Calculated properties

| Crystal | Space group | Case | Method | Remark | Result |
|---|---|---|---|---|---|
| zirconium monosilicide | Cmcm | Si-rich by 0.2 at.% | PBEsol + transition-state theory with r²SCAN vibrations | the same calculation in r2SCAN missed its lab check on diffusion in compounds; a lower path may exist | diffusion activation energy Q of Zr along [010] for net transport, not tracer diffusion, at 300 °C 4.07 eV; base-10 logarithm of the net-transport diffusion coefficient of zirconium along [010], as distinct from its tracer value, in cm²/s at 100 °C -59.5; base-10 logarithm of the net-transport diffusion coefficient of zirconium along [010], as distinct from its tracer value, in cm²/s at 300 °C -40.4; base-10 logarithm of the net-transport diffusion coefficient of zirconium along [010], as distinct from its tracer value, in cm²/s at 400 °C -35.1 |
| ZrAl | Cmcm | exactly stoichiometric | r²SCAN + transition-state theory with r²SCAN vibrations | this method missed its lab check on diffusion in compounds; a lower path may exist | activation energy for net-transport (non-tracer) diffusion of Zr along the c axis at 300 °C 4.16 eV; log10 D_Zr (cm²/s) at 100 °C, ∥ c, net transport, not tracer -57.5; log10 D_Zr (cm²/s) at 300 °C, ∥ c, net transport, not tracer -37.9; log10 D_Zr (cm²/s) at 400 °C, ∥ c, net transport, not tracer -32.5; Arrhenius pre-exponential term for net Zr transport diffusivity along [001], not tracer diffusivity 0.04 cm²/s; activation volume for net-transport (non-tracer) diffusion of Zr along the c axis 0.56 atomic volumes |
| zirconium trialuminide | I4/mmm | Al-rich by 0.2 at.%, D0_23 phase | RPBE + transition-state theory with r²SCAN vibrations | the same calculation in r2SCAN missed its lab check on diffusion in compounds; a lower path may exist | in-plane (basal) diffusion activation energy Q of Zr at 300 °C (net atomic transport, not tracer) 3.27 eV; lg(D_⊥c/(cm²/s)) of Zr, net-transport non-tracer diffusivity, T = 100 °C -46.4; lg(D_⊥c/(cm²/s)) of Zr, net-transport non-tracer diffusivity, T = 300 °C -31.3; lg(D_⊥c/(cm²/s)) of Zr, net-transport non-tracer diffusivity, T = 400 °C -27.0 |